{"formula": "C2H8I2N4S2", "sg": "C2/c", "xc": "r²SCAN+rVV10", "Pugh's ductility index (B/G)": 1.98, "longitudinal wave velocity [km/s]": 3.04, "shear sound velocity [km/s]": 1.67, "average elastic wave velocity vm [km/s]": 1.86, "ΘD [K]": 231, "κ_min [W m⁻¹ K⁻¹]": 0.61}